Compound  Symmetry  Functional  Result
KMgGaF₆  Imma, #74  DFT-r2SCAN  mean Bader charge (K) 0.94 e; mean Bader charge (Mg) 1.79 e; mean Bader charge (Ga) 2.21 e; mean Bader charge (F) -0.82 e
MoGa₅  R3̄c, #167  DFT-r2SCAN  plasma frequency 4.42 eV; rms Fermi velocity 7.43 ×10⁵ m/s; resistivity times mean free path 19.6 ×10⁻¹⁶ Ω m²; lowest plasma frequency 4.35 eV; highest plasma frequency 4.55 eV; resistivity times mean free path along best axis 17.9 ×10⁻¹⁶ Ω m²
Sc2Ag3Sn3  Pmmm  DFT-r2SCAN  states at the Fermi level per eV per atom of its element (Sc 3d) 0.66; states at the Fermi level per eV per atom of its element (Ag 4d) 0.047; states at the Fermi level per eV per atom of its element (Sn 5s) 0.016; states at the Fermi level per eV per atom of its element (Sn 5p) 0.22
HoCo₃Cu₂  P6/mmm, #191  DFT-r2SCAN  reflectance (450 nm) 55 %; reflectance (550 nm) 57 %; reflectance (633 nm) 58 %; reflectance (650 nm) 57 %
HoCo3Ga2  P6/mmm  DFT-r2SCAN  electrons per atom (filled shells, Ga 4p) 2.5; band centre from the Fermi level (filled shells, Ga 4p) -3.69 eV
BiTiSbO₆  P312, #149  DFT-r2SCAN  quadrupole coupling size (Ti) 10.5 MHz; highest NQR line (Ti) 2.25 MHz; field gradient Vzz (Sb) 3.21 ×10²¹ V/m²; field gradient's asymmetry (Sb) 0.00; quadrupole coupling size (Sb) 42.2 MHz; highest NQR line (Sb) 12.7 MHz
Cs₄NaAg₃F₁₂  I4/mmm, #139  DFT-r2SCAN  energy above hull 0.0 meV/atom; cohesive energy 3.38 eV/atom; density 5.25 g/cm³
CaNiRhAs₂  P4/nmm, #129  DFT-r2SCAN  elastic constant (C11) 158 GPa; elastic constant (C12) 96.3 GPa; elastic constant (C13) 98.8 GPa; elastic constant (C33) 190 GPa; elastic constant (C44) 52.2 GPa; elastic constant (C66) 52.5 GPa
Ti₂Ni₄GaAl  P3̄m1, #164  DFT-r2SCAN  states at the Fermi level per eV per atom of its element (Ti 3d) 0.99; states at the Fermi level per eV per atom of its element (Ni 3d) 0.41; states at the Fermi level per eV per atom of its element (Ga 4s) 0.020; states at the Fermi level per eV per atom of its element (Ga 4p) 0.51; states at the Fermi level per eV per atom of its element (Al 3p) 0.56
Ce₂AtBr₅  Pm, #6  r²SCAN+U  other spins edge below the valence band top 0.27 eV; other spins edge above the conduction band bottom 0.89 eV
Ba₃Mn₂TiO₉  P6₃/mmc, #194  r²SCAN+U  quadrupole coupling size (Ti) 6.11 MHz; highest NQR line (Ti) 1.31 MHz
HfFePtAl  F4̄3m, #216  DFT-r2SCAN  formation energy -0.7 eV per atom
HfTiCuAu  P4mm, #99  DFT-r2SCAN  bulk modulus 147 GPa
Ba₂PtH₆  Cmce, #64  DFT-r2SCAN  mean electron effective mass 0.47 electron masses
SrAg(SO₄)₂  P1̄, #2  DFT-HSE06  theoretical band gap 2.1 eV
V₆FeIn  Pm3̄, #200  DFT-r2SCAN  plasma frequency 2.71 eV; rms Fermi velocity 2.57 ×10⁵ m/s; resistivity times mean free path 19.0 ×10⁻¹⁶ Ω m²; spin polarisation of current -38 %
La2PdPt4Ge3  P-4m2  DFT-r2SCAN  unscreened plasma energy of free electrons 4.18 eV; least unscreened plasma energy over polarisations 2.67 eV; lowest plasmon 13.44 eV; plasmonic quality −ε1/ε2 at 633 nm 0.06; sunlight absorbed by an opaque piece 44 %; daylight through a 10 nm film 31 %
Mg₂PdGa  P6₃/mmc, #194  DFT-r2SCAN  quadrupole coupling size (Ga) 54.8 MHz; highest NQR line (Ga) 27.4 MHz
BaCdBiF  P4/nmm, #129  r²SCAN+rVV10 shifted to the HSE06 gap  theoretical onset above band gap 0.77 eV; onset of direct absorption at 10 per μm 2.31 eV; direct absorption at 589 nm 4.2 per μm; efficiency of an ideal solar cell 0.5 μm thick by direct absorption 11.8 %
Cs₅FeO₄  P2₁/c, #14  r²SCAN+U+rVV10 shifted to the HSE06 gap  refractive index at 589 nm (at 36° from a) 1.93; refractive index at 589 nm (at 35° from b) 1.93; refractive index at 589 nm (at 21° from c) 1.99
Sr5Al2Sn5  C2/m  DFT-r2SCAN  interband ε2 (3 eV) 10; interband ε2 (5 eV) 5.4
C8H7BrO2  P21  r²SCAN+rVV10  mean Bader basin volume (C) 9.7 Å³; mean Bader basin volume (H) 5.1 Å³; mean Bader basin volume (O) 15.5 Å³; mean Bader basin volume (Br) 39.0 Å³
yttrium fluoroselenide  P6₃/mmc, #194  r²SCAN shifted to the HSE06 gap  refractive index at 589 nm (across c) 2.29; refractive index at 589 nm (along c) 2.42
RbMgInBr₆  P3̄1c, #163  r²SCAN+rVV10 shifted to the HSE06 gap  refractive index at long wavelengths 1.78; electronic permittivity 3.17; refractive index at 589 nm 1.82; birefringence at long wavelengths 0.024; birefringence at 589 nm 0.031; Abbe number 26